| Formula | Case | Method | Remark | ECN of Ca | Mean bond distance of Ca to its bonded neighbours [Å] | ECN of Zr | Mean bond distance of Zr to its bonded neighbours [Å] | ECN of O | Mean bond distance of O to its bonded neighbours [Å] |
|---|---|---|---|---|---|---|---|---|---|
| P42/nmc-phase ZrO2 whose cation sites are 6.25% Ca and whose O sites are 3.12% vacant, the vacancies compensating the dopant | Zr30Ca2O62 SQS supercell, one configuration, matched to the polar phase's (001) plane at +2% biaxial strain, own lowest-energy orientation | r2SCAN+rVV10 | the tetragonal cell is distorted, and is tetragonal only on average | 6.8 | 2.393 | 6.5 | 2.162 | 3.4 | 2.171 |